Calculated properties

formula	symmetry	case	method	remark	result	experimental value
tetragonal SrCaSb (strontium calcium antimonide)	I4/mmm, #139	-	r2SCAN0	-	theoretical band gap 1.3 eV	-
orthorhombic GaVSe₄ (gallium vanadium selenide)	P2₁2₁2, #18	-	HSE	-	theoretical band gap 0.0 eV	-
cubic Mg₆SnSiNF	F-43m, #216	-	HSE	-	volume 16 Å³ per atom	-
tetragonal Ir₅Ag intermetallic	P4/mmm, #123	-	GGA-PBEsol	-	volume 14 Å³ per atom	-
orthorhombic MnPt₂Al intermetallic	Cmmm, #65	(010) in-plane biaxial strain of +2%	rVV10	not the ground state	mean in-plane stress, positive in tension 2.825 GPa	-
hexagonal Zr₂S (zirconium sulfide)	P6₃/mmc, #194	at a pressure of 2.5 GPa	r²SCAN	-	density of states within about 0.2 eV of the Fermi level 0.382 states/eV per atom	-
TiTa4Mn5	P4/mmm	-	PET-OMat-S (machine-learned potential)	-	formation energy -0.3 eV per atom	-
tetragonal Ru₂NiPtSi₂ (ruthenium nickel platinum silicide)	P4/mmm, #123	-	RPA@r2SCAN	-	formation energy -0.3 eV per atom	-
FeTi2Si2	C2/m	-3% biaxial strain in the (001) plane, other dimensions held	PET-OMat-S (machine-learned potential)	-	energy relative to the unstrained cell 32.30 meV/atom; mean in-plane stress, positive in tension -13.24 GPa	-
rhombohedral ordered ZnS₀.₅Te₀.₅	R3m, #160	-	Stillinger-Weber (force field)	-	lowest optical phonon at the zone centre (negative if imaginary) 84.84 cm⁻¹	-
monoclinic TiZnCd₂In₃ intermetallic	C2/m, #12	-	MACE-MPA-0 (machine-learned potential)	-	volume 22 Å³ per atom	-
FeCo2Ge	P4/mmm	-	WC	-	net magnetic moment 1.3 μB per atom	FeCo2Ge (Heusler, Fm-3m): saturation moment per atom = 1.48 μB
tetragonal Ta₄V₂FeRu intermetallic	P4/mmm, #123	-	GGA-PBEsol	-	formation energy -0.2 eV per atom	-
rhombohedral BaLaNO	R3m, #160	(0001) in-plane biaxial strain of -0.8%	HSE	-	mean electron effective mass 0.58 electron masses	-
orthorhombic SrZn₂O₃ (strontium zinc oxide)	Immm, #71	-	r²SCAN	-	hole mass (harmonic mean over directions) 1.042 m_e	-
cubic Ag₃BiSe₄ (silver bismuth selenide)	P-43m, #215	-	r²SCAN	-	Poisson's ratio (Hill average) 0.416; longitudinal speed of sound in a polycrystal 3.158 km/s; transverse speed of sound in a polycrystal 1.198 km/s; elastic Debye temperature 132.8 K	-
monoclinic Mg₃Zn₄Te₇ (magnesium zinc telluride)	Cm, #8	-	SevenNet-l3i5 (machine-learned potential)	without LO-TO splitting	highest zone-center phonon frequency 248 cm⁻¹	-
CaCo5	P6/mmm	-	LDA (VWN)	-	density of states within about 0.2 eV of the Fermi level 1.666 states/eV per atom; spin polarisation near the Fermi level -82.40 %; largest spin moment on one atom 1.695 μB	-
orthorhombic MgYAu₂ intermetallic	Amm2, #38	-	HSE	-	longitudinal speed of sound in a polycrystal 3.344 km/s; transverse speed of sound in a polycrystal 1.549 km/s; elastic Debye temperature 185.5 K	-
Cu2MnGeS4	I-42m	+2% biaxial strain in the (001) plane	r²SCAN	-	volume 19 Å³ per atom	-
rhombohedral CuGePS	R3m, #160	+4.5% [0001]/[1-100] shear strain	HSE	doubtful	theoretical smallest direct gap 0.628 eV	-
Ag3Au3O4	R-3m	+2.4% uniaxial strain along [0001]	MACE-MPA-0 (machine-learned potential)	-	energy relative to the unstrained cell 1.392 meV/atom; uniaxial stress, positive in tension 1.037 GPa	-
trigonal Ba₆NiAu intermetallic	P-31c, #163	+1.5% [1-100]/[0001] shear strain	PET-OMAD-S (machine-learned potential)	-	energy relative to the unstrained cell 0.247 meV/atom; shear stress 0.122 GPa	-
orthorhombic Sr₃NiN₃ (strontium nickel nitride)	Cmcm, #63	-	HSE	-	largest spin moment on one atom 0.552 μB	-